We ran r2SCAN+rVV10 on Pb2SCl2 in P-3m1, #164 and found that its ⟨V_Bader⟩(Pb) is 24.4 Å3, its ⟨V_Bader⟩(S) is 29.3 Å3 and its ⟨V_Bader⟩(Cl) is 31.8 Å3.

When Ni2CoV3(PO4)6 in P1, #1 is calculated with r2SCAN+U, the spontaneous magnetization is 0.11 T.

We ran r²SCAN on Ti3VAl2C2 in P3m1, #156 and found that its avg. Im ε_inter for λ from 800 to 2500 nm is 29.

When HfS2 in Fd-3m, #227 is calculated with r²SCAN, the bulk modulus under hydrostatic loading is 47.9 GPa. Experimentally, HfS2 (P-3m1) has a bulk modulus of 31.9 GPa.

We ran r²SCAN on Nb3CrGa2C2 in P3m1, #156 and found that its magnetic moment on the chromium atom is 2.05 μB.

We ran r²SCAN on LiPdGeO4 in Imma, #74 and found that its conduction-band effective mass is 0.94 mₑ.

When NiRh6Al5 in Cmmm is calculated with r²SCAN, the Ni-site Vzz is -3.92 ×10²¹ V/m², the Ni-site field-gradient asymmetry parameter is 0.97, the magnitude of the Ni quadrupole coupling constant is 15.3 MHz and the highest nuclear quadrupole resonance frequency of nickel is 8.79 MHz.

We ran r2SCAN+rVV10 on Bi3SnS6 in P21/m, #11 (remark: elastically unstable) and found that its C44 is -0.6 GPa, its C55 is 19.9 GPa, its C66 is 16.6 GPa, its C15 is 6.3 GPa, its C25 is 4.6 GPa and its C35 is -1.4 GPa.

When Ca4Ge5Si2 in P2/m is calculated with r²SCAN, the avg. Im ε_inter for λ from 800 to 2500 nm is 29.

When CuAl3 in Pnma is calculated with r²SCAN, the C11 is 160 GPa, the C12 is 66.6 GPa, the C13 is 81.6 GPa, the C22 is 183 GPa, the C23 is 67.9 GPa and the C33 is 149 GPa.

We ran r²SCAN on Mg2Au8Sn in Immm, #71 and found that its unscreened free-carrier plasma energy ħω_p is 5.80 eV, its unscreened plasma energy (minimum over polarisation directions) is 4.81 eV, its plasmonic figure of merit −ε′/ε″ at 633 nm is 0.87, its solar absorptivity of the opaque material is 25 %, its luminous transmittance T_lum for a 10 nm thin film is 24 % and its width of the hyperbolic frequency range is 0.00 eV.

When K2TaNbO6 in P4mm, #99 is calculated with r²SCAN, the pressure coefficient of the band gap dE_g/dP is 8.2 meV/GPa, the computed band-gap deformation potential dE_g/d ln V is -1.23 eV, the computed hydrostatic deformation potential of the lowest direct gap (dE/d ln V) is -1.41 eV and the bulk modulus under hydrostatic loading is 150 GPa.

We ran r²SCAN on KYC8O8 in P4/mcc, #124 and found that its C11 is 70.7 GPa, its C12 is 17.2 GPa, its C13 is 42.3 GPa, its C33 is 144 GPa, its C44 is 43.6 GPa and its C66 is 23.5 GPa.

When C6H14Cl6N2Pt in R-3m, #166 is calculated with r2SCAN+rVV10, the 2p-projected electron count per C site in the occupied bands is 2.9, the normalized first moment of the occupied C 2p projected density of states about the VBM is -5.46 eV, the 3p-projected electron count per Cl site in the occupied bands is 5.4 and the normalized first moment of the occupied Cl 3p projected density of states about the VBM is -1.64 eV.

When SrZr5N7 in Cmcm, #63 is calculated with r²SCAN, the ⟨q_Bader⟩(Sr) is 1.48 e, the ⟨q_Bader⟩(Zr) is 2.24 e and the ⟨q_Bader⟩(N) is -1.81 e.

When CaLa2Au6 in P6/mmm is calculated with r²SCAN, the C11 is 133 GPa, the C12 is 123 GPa, the C13 is 49.0 GPa, the C33 is 72.0 GPa and the C44 is 16.1 GPa.

We ran r²SCAN on YPt3Ge in P4mm, #99 and found that its rigidity modulus is 53.0 GPa, its E-modulus is 140 GPa, its Poisson's coefficient ν is 0.32, its mass density is 13.3 g cm⁻³, its bulk modulus under hydrostatic loading is 132 GPa and its A^U is 0.66.

When TbCd3 in Cmcm is calculated with r²SCAN, the bulk elastic modulus is 64 GPa.

We ran r²SCAN on Ta4CoC2 in Cmcm, #63 and found that its rigidity modulus is 137 GPa, its E-modulus is 352 GPa, its Poisson's coefficient ν is 0.28, its mass density is 14.5 g cm⁻³, its bulk modulus under hydrostatic loading is 268 GPa and its A^U is 0.30.

When Sr3Pd8Bi in R3m, #160 is calculated with r²SCAN, the mass density is 9.14 g cm⁻³.

When MgNiSi2O6 in C2/c is calculated with r2SCAN+U, the conduction-band effective mass is 13.00 mₑ.

We ran r²SCAN on Sc2CoPt3Si4 in P-4m2, #115 and found that its total magnetic moment per atom is 0.0 μB per atom.

When KNaVSe3 in C2/c, #15 is calculated with r2SCAN+rVV10, the effective DOS Nv (T = 300 K) is 3.4e+19 per cm³, the ΔE to next VB (same spin) is 0.21 eV and the energy distance to the opposite-spin VBM is 0.12 eV.

We ran HSE on Ti13S24 in P-1, #2 and found that its computed band-gap energy is 0.0 eV.

We ran r²SCAN on LaAgSn2 in Cmcm, #63 and found that its 5s-projected electron count per Sn site in the occupied bands is 1.4, its mean energy of the filled tin 5s states measured from the Fermi level is -8.06 eV, its 5p-projected electron count per Sn site in the occupied bands is 2.9 and its mean energy of the filled tin 5p states measured from the Fermi level is -3.15 eV.

We ran r2SCAN+rVV10 on RaS in Fm-3m, #225 and found that its 3p-projected electron count per S site in the occupied bands is 5.5 and its normalized first moment of the occupied S 3p projected density of states about the VBM is -0.62 eV.

When Cs2Pd(SeO3)2 in C2/m, #12 is calculated with r²SCAN, the hole mass along the b-axis is 5.2 mₑ.

When CaRh2Ga2 in P4/nmm, #129 is calculated with r²SCAN, the 4d-projected electron count per Rh site in the occupied bands is 8.5, the mean energy of the filled rhodium 4d states measured from the Fermi level is -2.33 eV, the 4s-projected electron count per Ga site in the occupied bands is 1.2, the mean energy of the filled gallium 4s states measured from the Fermi level is -6.77 eV, the 4p-projected electron count per Ga site in the occupied bands is 2.2 and the mean energy of the filled gallium 4p states measured from the Fermi level is -2.97 eV.

We ran r²SCAN on BaMg2Au in Cmcm, #63 and found that its C44 is 17.1 GPa, its C55 is 30.9 GPa and its C66 is 19.6 GPa.

We ran r²SCAN on Ti5RhGa2 in I4/mmm, #139 and found that its volume per atom is 16 Å³/atom.

When C11H11F3N2O4S in P-1, #2 is calculated with r2SCAN+rVV10, the S-site Vzz is 1.96 ×10²¹ V/m², the S-site field-gradient asymmetry parameter is 0.52, the magnitude of the S quadrupole coupling constant is 3.29 MHz and the highest nuclear quadrupole resonance frequency of sulfur is 1.72 MHz.

When SrNi2SnSb in P4/nmm, #129 is calculated with r²SCAN, the total DOS at the Fermi energy calculated with SOC is 0.53 per eV per atom.